Simulation summary

formula & system & functional & remark & initial-state Zn 1s core-level binding energy shift relative to the Zn average in the defect-free film [eV] & initial-state Zn 1s core-level binding energy shift relative to the same atom in the defect-free structure [eV] \\
\hline
amorphous InGaZnO_x (In/Ga/Zn molar ratio 4/1/1) & Zn atom (with a share of the trapped electrons; neighbours O at 1.93, 1.94 and 2.15 Å; nearest metal In at 2.64 Å; 1.76 Å from the defect) at an O vacancy holding one H (charge -1; as H on metal; the missing O was bonded to 2 In, 1 Ga and 1 Zn; nearest metals Zn at 1.8 Å, In at 1.8 Å, Zn at 2.5 Å, In at 2.7 Å and In at 3.5 Å) & r²SCAN & not checked against measurements; a learned potential made the glass; it may ionize in a larger cell; metals trap two of the electrons, and in HSE06 such forms are almost never as stable as charge +1; without the cell's charged background, about 0.2 eV higher per unit of positive charge; with the core hole its sign may differ & 0.55 & 0.20 \\
a-InZnO (In:Zn = 1:5) & Zn atom (bonded to 4 O; 3.03 Å from the defect) at an O vacancy (charge +2; the missing O was bonded to 4 Zn; nearest metals Zn at 1.7 Å, Zn at 2.1 Å, Zn at 2.9 Å, Zn at 2.9 Å and Zn at 3.0 Å) & r²SCAN & not checked against measurements; a learned potential made the glass; without the cell's charged background, about 0.2 eV higher per unit of positive charge; with the core hole its sign may differ & -0.34 & -0.01 \\
amorphous InGaZnO_x (In/Ga/Zn molar ratio 5/1/3) & Zn atom (bonded to 4 O; 3.22 Å from the defect) at an O vacancy (charge +2; the missing O was bonded to 2 In and 1 Zn; nearest metals Zn at 2.2 Å, In at 2.3 Å, In at 2.7 Å, Zn at 3.2 Å and In at 3.3 Å) & r²SCAN & not checked against measurements; a learned potential made the glass; without the cell's charged background, about 0.2 eV higher per unit of positive charge; with the core hole its sign may differ & 0.12 & -0.07 \\
a-GaZnO (Ga:Zn = 2:1) & Zn atom (bonded to 5 O; 2.98 Å from the defect) at an O vacancy holding one H (charge +1; as H on metal; the missing O was bonded to 3 Ga; nearest metals Ga at 1.8 Å, Ga at 2.0 Å, Ga at 2.3 Å, Zn at 3.2 Å and Ga at 3.3 Å) & r²SCAN & not checked against measurements; a learned potential made the glass; without the cell's charged background, about 0.2 eV higher per unit of positive charge; with the core hole its sign may differ & -0.12 & 0.04 \\
amorphous InGaZnO_x (In/Ga/Zn molar ratio 1/1/4) & Zn atom (with a share of the trapped electrons; neighbours O at 1.98, 2.00 and 2.02 Å; nearest metal Zn at 2.52 Å; 1.86 Å from the defect) at an O vacancy (charge 0; the missing O was bonded to 4 Zn; nearest metals Zn at 1.5 Å, Zn at 1.8 Å, Zn at 1.9 Å, Zn at 3.2 Å and Zn at 3.3 Å) & r²SCAN & not checked against measurements; a learned potential made the glass; with the core hole its sign may differ & 0.57 & 0.72 \\
a-InZnO (In:Zn = 1:3) & Zn atom (bonded to 4 O; 3.07 Å from the defect) at interstitial H (charge -1; as H on metal; nearest metals Zn at 1.7 Å, Zn at 1.7 Å, Zn at 2.9 Å, In at 2.9 Å and Zn at 3.1 Å) & r²SCAN & not checked against measurements; a learned potential made the glass; usually not the lowest form at this charge; without the cell's charged background, about 0.2 eV higher per unit of positive charge; with the core hole its sign may differ & -0.17 & -0.02 \\
amorphous InGaZnO_x (In/Ga/Zn molar ratio 1/1/2) & Zn atom (bonded to 4 O; to 5 O without the defect; 3.08 Å from the defect) at interstitial H (charge -1; as a hydroxyl; nearest metals In at 2.5 Å, In at 2.6 Å, Zn at 2.6 Å, Zn at 2.8 Å and In at 2.9 Å) & r²SCAN & not checked against measurements; a learned potential made the glass; metals trap two of the electrons, and in HSE06 such forms are almost never as stable as charge +1; without the cell's charged background, about 0.2 eV higher per unit of positive charge; with the core hole its sign may differ & -0.05 & 0.12 \\
a-InGaZnO4 at a low density of 5.53 g/cm³ & Zn atom (bonded to 4 O; 2.49 Å from the defect) at interstitial H (charge -1; as H on metal; nearest metals Zn at 1.8 Å, In at 1.9 Å, Zn at 2.5 Å, Ga at 2.8 Å and In at 3.1 Å) & r²SCAN & not checked against measurements; a learned potential made the glass; usually not the lowest form at this charge; without the cell's charged background, about 0.2 eV higher per unit of positive charge; with the core hole its sign may differ & -0.73 & -0.10 \\
amorphous InGaZnO_x (In/Ga/Zn molar ratio 1/3/2) & Zn atom (bonded to 4 O; 3.94 Å from the defect) at interstitial H (charge -1; as a hydroxyl; nearest metals Zn at 2.6 Å, In at 2.6 Å, In at 2.7 Å, Ga at 3.0 Å and Ga at 3.1 Å) & r²SCAN & not checked against measurements; a learned potential made the glass; metals trap two of the electrons, and in HSE06 such forms are almost never as stable as charge +1; without the cell's charged background, about 0.2 eV higher per unit of positive charge; with the core hole its sign may differ & -0.07 & 0.16 \\
amorphous InGaZnO_x (In/Ga/Zn molar ratio 1/2/1) & Zn atom (bonded to 4 O; 3.86 Å from the defect) at an O vacancy holding one H (charge +1; as H on metal; the missing O was bonded to 3 Ga; nearest metals Ga at 1.9 Å, Ga at 2.3 Å, Ga at 2.3 Å, Zn at 2.5 Å and Ga at 3.4 Å) & r²SCAN & not checked against measurements; a learned potential made the glass; without the cell's charged background, about 0.2 eV higher per unit of positive charge; with the core hole its sign may differ & -0.21 & -0.02 \\
amorphous InGaZnO_x (In/Ga/Zn molar ratio 2/1/2) & Zn atom (bonded to 5 O; to 4 O without the defect; 2.68 Å from the defect) at interstitial H (charge +1; as a hydroxyl; nearest metals Ga at 2.3 Å, Ga at 2.5 Å, Zn at 2.7 Å, Ga at 3.3 Å and In at 3.3 Å) & r²SCAN & not checked against measurements; a learned potential made the glass; includes a lasting rearrangement of the glass; without the cell's charged background, about 0.2 eV higher per unit of positive charge; with the core hole its sign may differ & 0.22 & 0.10 \\
amorphous Ga-Zn oxide (Ga:Zn = 1:1) & Zn atom (bonded to 4 O and 1 H; to 4 O without the defect; 1.76 Å from the defect) at interstitial H (charge -1; as H on metal; nearest metals Zn at 1.7 Å, Zn at 1.8 Å, Ga at 2.5 Å, Zn at 3.1 Å and Ga at 3.3 Å) & r²SCAN & not checked against measurements; a learned potential made the glass; usually not the lowest form at this charge; without the cell's charged background, about 0.2 eV higher per unit of positive charge; with the core hole its sign may differ & -0.23 & -0.30 \\